## YAg7Ga5 [Imm2]
r2SCAN results
bare plasma frequency ω<sub>pl</sub>: 4.35 eV
RMS Fermi velocity: 6.69 ×10⁵ m/s
ρλ: 18.8 ×10⁻¹⁶ Ω m²
smallest intraband plasma frequency: 4.19 eV
maximum plasma frequency: 4.67 eV
product of bulk resistivity and mean free path (ρ<sub>0λ</sub>) along the optimal axis: 17.3 ×10⁻¹⁶ Ω m²

## LaNi<sub>2</sub>Si<sub>2</sub> [I4/mmm, No. 139]
r2SCAN results
bare plasma frequency ω<sub>pl</sub>: 4.62 eV
RMS Fermi velocity: 4.50 ×10⁵ m/s
ρλ: 11.4 ×10⁻¹⁶ Ω m²
smallest intraband plasma frequency: 4.33 eV
maximum plasma frequency: 5.16 eV
product of bulk resistivity and mean free path (ρ<sub>0λ</sub>) along the optimal axis: 10.1 ×10⁻¹⁶ Ω m²

## YRuGa [Pnma, No. 62]
r2SCAN results
bare plasma frequency ω<sub>pl</sub>: 3.16 eV
RMS Fermi velocity: 3.17 ×10⁵ m/s
ρλ: 16.7 ×10⁻¹⁶ Ω m²
smallest intraband plasma frequency: 2.57 eV
maximum plasma frequency: 3.57 eV
product of bulk resistivity and mean free path (ρ<sub>0λ</sub>) along the optimal axis: 12.9 ×10⁻¹⁶ Ω m²

## Sc<sub>5</sub>AsTe<sub>5</sub> [C2/m, No. 12]
r2SCAN+rVV10 results
bare plasma frequency ω<sub>pl</sub>: 3.00 eV
RMS Fermi velocity: 4.67 ×10⁵ m/s
ρλ: 26.6 ×10⁻¹⁶ Ω m²
smallest intraband plasma frequency: 2.60 eV
maximum plasma frequency: 3.34 eV
product of bulk resistivity and mean free path (ρ<sub>0λ</sub>) along the optimal axis: 23.3 ×10⁻¹⁶ Ω m²

## Zr3CoC [Cmcm]
r2SCAN results
bare plasma frequency ω<sub>pl</sub>: 2.31 eV
RMS Fermi velocity: 2.23 ×10⁵ m/s
ρλ: 22.4 ×10⁻¹⁶ Ω m²
smallest intraband plasma frequency: 1.76 eV
maximum plasma frequency: 3.07 eV
product of bulk resistivity and mean free path (ρ<sub>0λ</sub>) along the optimal axis: 13.1 ×10⁻¹⁶ Ω m²

## Nb<sub>3</sub>AsSe<sub>3</sub> [P6<sub>3</sub>/m, No. 176]
r2SCAN results
bare plasma frequency ω<sub>pl</sub>: 1.81 eV
RMS Fermi velocity: 2.24 ×10⁵ m/s
ρλ: 36.3 ×10⁻¹⁶ Ω m²
smallest intraband plasma frequency: 1.37 eV
maximum plasma frequency: 2.47 eV
product of bulk resistivity and mean free path (ρ<sub>0λ</sub>) along the optimal axis: 20.4 ×10⁻¹⁶ Ω m²

## YMg<sub>16</sub>Al<sub>12</sub> [I-43m, No. 217]
r2SCAN results
bare plasma frequency ω<sub>pl</sub>: 3.96 eV
RMS Fermi velocity: 5.65 ×10⁵ m/s
ρλ: 20.1 ×10⁻¹⁶ Ω m²

## LiIn2PaTe4 [P2/m]
r2SCAN+rVV10 results
bare plasma frequency ω<sub>pl</sub>: 0.29 eV
RMS Fermi velocity: 1.05 ×10⁵ m/s
ρλ: 748 ×10⁻¹⁶ Ω m²
smallest intraband plasma frequency: 0.18 eV
maximum plasma frequency: 0.41 eV
product of bulk resistivity and mean free path (ρ<sub>0λ</sub>) along the optimal axis: 433 ×10⁻¹⁶ Ω m²